First-principles data

| crystal | system | functional | chlorine-zinc distance in the transition-state geometry, for the bond that forms [Å] | aluminum-fluorine distance in the transition-state geometry, for the bond that forms [Å] | Al-Cl separation at the saddle point (bond broken in the reaction) [Å] | F-Zn separation at the saddle point (bond broken in the reaction) [Å] | lower limit of the imaginary vibrational frequency at the transition state [cm⁻¹] |
|---|---|---|---|---|---|---|---|
| ZnF₂(110) with an extra ZnF₂ formula unit | ligand transfer F* + AlCl(CH3)2 → Cl* + AlF(CH3)2, which hands Cl to the added Zn atom (originally bonded to 5 F), 1.65 nm^2 surface supercell | r2SCAN+rVV10 | 2.17 | 1.77 | 2.86 | 2.39 | 146 |